{"formula": "La₈As₅S₃", "sg": "R3̄m, No. 166", "xc": "r²SCAN+D3(BJ)-ATM", "volume per atom [Å³/atom]": 28}